Computed values

[r2SCAN+rVV10] copper indium gallium telluride (Cu2InGaTe4) (space group I-42m, #121): Pugh ratio (K/G) = 2.25, longitudinal sound velocity = 3.81 km s⁻¹, transverse sound velocity = 2.01 km s⁻¹, Debye-averaged speed of sound = 2.25 km s⁻¹, Debye temperature (Θ_D) = 220 K, minimum lattice thermal conductivity = 0.47 W m-1 K-1
[r2SCAN+rVV10] palladium platinum selenide (PdPt3Se8) (space group R-3m, #166): Pugh ratio (K/G) = 1.97, longitudinal sound velocity = 2.89 km s⁻¹, transverse sound velocity = 1.59 km s⁻¹, Debye-averaged speed of sound = 1.77 km s⁻¹, Debye temperature (Θ_D) = 187 K, minimum lattice thermal conductivity = 0.42 W m-1 K-1
[r2SCAN] Zr3Co4Ge2Si2 (space group Immm) (remark: metallic, and in good metals electrons carry most of the heat): Pugh ratio (K/G) = 1.48, longitudinal sound velocity = 6.45 km s⁻¹, transverse sound velocity = 3.85 km s⁻¹, Debye-averaged speed of sound = 4.26 km s⁻¹, Debye temperature (Θ_D) = 520 K, minimum lattice thermal conductivity = 1.3 W m-1 K-1
[r2SCAN] Ti-Ta-Rh compound TiTa2Rh9 (space group P4/mmm, #123) (remark: metallic, and in good metals electrons carry most of the heat): Pugh ratio (K/G) = 1.72, longitudinal sound velocity = 6.12 km s⁻¹, transverse sound velocity = 3.50 km s⁻¹, Debye-averaged speed of sound = 3.89 km s⁻¹, Debye temperature (Θ_D) = 478 K, minimum lattice thermal conductivity = 1.2 W m-1 K-1
[r2SCAN] Ba2PdAu3Ga4 (space group P-4m2) (remark: metallic, and in good metals electrons carry most of the heat): Pugh ratio (K/G) = 3.58, longitudinal sound velocity = 3.21 km s⁻¹, transverse sound velocity = 1.45 km s⁻¹, Debye-averaged speed of sound = 1.63 km s⁻¹, Debye temperature (Θ_D) = 172 K, minimum lattice thermal conductivity = 0.43 W m-1 K-1
[r2SCAN] Ba-Pd-Cu-Al compound BaPdCuAl (space group R3m, #160) (remark: metallic, and in good metals electrons carry most of the heat): Pugh ratio (K/G) = 2.73, longitudinal sound velocity = 3.80 km s⁻¹, transverse sound velocity = 1.88 km s⁻¹, Debye-averaged speed of sound = 2.11 km s⁻¹, Debye temperature (Θ_D) = 219 K, minimum lattice thermal conductivity = 0.51 W m-1 K-1
[r2SCAN] ScTi2NbN4 (space group P2/m) (remark: metallic, and in good metals electrons carry most of the heat): Pugh ratio (K/G) = 1.56, longitudinal sound velocity = 9.41 km s⁻¹, transverse sound velocity = 5.54 km s⁻¹, Debye-averaged speed of sound = 6.14 km s⁻¹, Debye temperature (Θ_D) = 843 K, minimum lattice thermal conductivity = 2.4 W m-1 K-1
[r2SCAN] La2CrVS6 (space group P21/c): Pugh ratio (K/G) = 2.24, longitudinal sound velocity = 5.48 km s⁻¹, transverse sound velocity = 2.90 km s⁻¹, Debye-averaged speed of sound = 3.24 km s⁻¹, Debye temperature (Θ_D) = 351 K, minimum lattice thermal conductivity = 0.83 W m-1 K-1
[r2SCAN+rVV10] MgIn4GeSe8 (space group R3m, #160) (remark: metallic, and in good metals electrons carry most of the heat): Pugh ratio (K/G) = 3.53, longitudinal sound velocity = 3.88 km s⁻¹, transverse sound velocity = 1.76 km s⁻¹, Debye-averaged speed of sound = 1.98 km s⁻¹, Debye temperature (Θ_D) = 199 K, minimum lattice thermal conductivity = 0.47 W m-1 K-1
[r2SCAN] DyFeC2 (space group Amm2) (remark: metallic, and in good metals electrons carry most of the heat): Pugh ratio (K/G) = 1.59, longitudinal sound velocity = 5.88 km s⁻¹, transverse sound velocity = 3.44 km s⁻¹, Debye-averaged speed of sound = 3.82 km s⁻¹, Debye temperature (Θ_D) = 492 K, minimum lattice thermal conductivity = 1.3 W m-1 K-1
[r2SCAN] lanthanum magnesium gallium germanide (LaMg2GaGe) (space group I4mm, #107) (remark: metallic, and in good metals electrons carry most of the heat): Pugh ratio (K/G) = 1.48, longitudinal sound velocity = 4.92 km s⁻¹, transverse sound velocity = 2.93 km s⁻¹, Debye-averaged speed of sound = 3.24 km s⁻¹, Debye temperature (Θ_D) = 342 K, minimum lattice thermal conductivity = 0.75 W m-1 K-1
[r2SCAN] copper chromium oxide (CuCrO4) (space group C2/c, #15): Pugh ratio (K/G) = 1.15, longitudinal sound velocity = 3.22 km s⁻¹, transverse sound velocity = 2.05 km s⁻¹, Debye-averaged speed of sound = 2.25 km s⁻¹, Debye temperature (Θ_D) = 275 K, minimum lattice thermal conductivity = 0.68 W m-1 K-1
[r2SCAN] mercury phosphide (HgP2) (space group P2_1/c, #14): Pugh ratio (K/G) = 2.00, longitudinal sound velocity = 4.03 km s⁻¹, transverse sound velocity = 2.21 km s⁻¹, Debye-averaged speed of sound = 2.46 km s⁻¹, Debye temperature (Θ_D) = 257 K, minimum lattice thermal conductivity = 0.58 W m-1 K-1
[r2SCAN] barium gallium germanide (Ba2Ga3Ge) (space group Pmm2, #25) (remark: metallic, and in good metals electrons carry most of the heat): Pugh ratio (K/G) = 1.23, longitudinal sound velocity = 4.15 km s⁻¹, transverse sound velocity = 2.60 km s⁻¹, Debye-averaged speed of sound = 2.86 km s⁻¹, Debye temperature (Θ_D) = 279 K, minimum lattice thermal conductivity = 0.56 W m-1 K-1
[r2SCAN] high-pressure hexagonal Li2CO3: Pugh ratio (K/G) = 1.80, longitudinal sound velocity = 7.51 km s⁻¹, transverse sound velocity = 4.25 km s⁻¹, Debye-averaged speed of sound = 4.72 km s⁻¹, Debye temperature (Θ_D) = 702 K, minimum lattice thermal conductivity = 2.2 W m-1 K-1
[r2SCAN] scandium tantalum nitride (ScTaN2) (space group R3m, #160): Pugh ratio (K/G) = 1.44, longitudinal sound velocity = 7.50 km s⁻¹, transverse sound velocity = 4.50 km s⁻¹, Debye-averaged speed of sound = 4.98 km s⁻¹, Debye temperature (Θ_D) = 669 K, minimum lattice thermal conductivity = 1.9 W m-1 K-1
[r2SCAN] Sr-Au-In compound SrAu6In4 (space group P-6, #174) (remark: metallic, and in good metals electrons carry most of the heat): Pugh ratio (K/G) = 4.38, longitudinal sound velocity = 2.86 km s⁻¹, transverse sound velocity = 1.20 km s⁻¹, Debye-averaged speed of sound = 1.35 km s⁻¹, Debye temperature (Θ_D) = 144 K, minimum lattice thermal conductivity = 0.37 W m-1 K-1
[r2SCAN] AgBSe2 (space group Cc, #9): Pugh ratio (K/G) = 2.29, longitudinal sound velocity = 2.89 km s⁻¹, transverse sound velocity = 1.52 km s⁻¹, Debye-averaged speed of sound = 1.70 km s⁻¹, Debye temperature (Θ_D) = 177 K, minimum lattice thermal conductivity = 0.40 W m-1 K-1
[r2SCAN] TiRhPdAl (space group I-4m2) (remark: metallic, and in good metals electrons carry most of the heat): Pugh ratio (K/G) = 2.70, longitudinal sound velocity = 5.95 km s⁻¹, transverse sound velocity = 2.96 km s⁻¹, Debye-averaged speed of sound = 3.33 km s⁻¹, Debye temperature (Θ_D) = 407 K, minimum lattice thermal conductivity = 1.1 W m-1 K-1
[r2SCAN] zirconium nickel iridium silicide (Zr2Ni3IrSi4) (space group P-4m2, #115) (remark: metallic, and in good metals electrons carry most of the heat): Pugh ratio (K/G) = 2.38, longitudinal sound velocity = 6.19 km s⁻¹, transverse sound velocity = 3.21 km s⁻¹, Debye-averaged speed of sound = 3.59 km s⁻¹, Debye temperature (Θ_D) = 444 K, minimum lattice thermal conductivity = 1.2 W m-1 K-1
[r2SCAN] LiAgSO4 (space group I-4, #82): Pugh ratio (K/G) = 4.38, longitudinal sound velocity = 4.23 km s⁻¹, transverse sound velocity = 1.77 km s⁻¹, Debye-averaged speed of sound = 2.00 km s⁻¹, Debye temperature (Θ_D) = 248 K, minimum lattice thermal conductivity = 0.75 W m-1 K-1
[r2SCAN] barium iridium gallium boride (BaIr2GaB) (space group I4mm, #107) (remark: metallic, and in good metals electrons carry most of the heat): Pugh ratio (K/G) = 1.65, longitudinal sound velocity = 3.85 km s⁻¹, transverse sound velocity = 2.23 km s⁻¹, Debye-averaged speed of sound = 2.48 km s⁻¹, Debye temperature (Θ_D) = 272 K, minimum lattice thermal conductivity = 0.63 W m-1 K-1
[r2SCAN] Y-Mg-Pt-Al compound Y3Mg3PtAl2 (space group P-62m, #189) (remark: metallic, and in good metals electrons carry most of the heat): Pugh ratio (K/G) = 1.76, longitudinal sound velocity = 5.01 km s⁻¹, transverse sound velocity = 2.85 km s⁻¹, Debye-averaged speed of sound = 3.17 km s⁻¹, Debye temperature (Θ_D) = 332 K, minimum lattice thermal conductivity = 0.74 W m-1 K-1
[r2SCAN] Ti-Ir-Al compound TiIr4Al5 (space group P4/mmm, #123) (remark: metallic, and in good metals electrons carry most of the heat): Pugh ratio (K/G) = 1.74, longitudinal sound velocity = 5.57 km s⁻¹, transverse sound velocity = 3.18 km s⁻¹, Debye-averaged speed of sound = 3.53 km s⁻¹, Debye temperature (Θ_D) = 437 K, minimum lattice thermal conductivity = 1.1 W m-1 K-1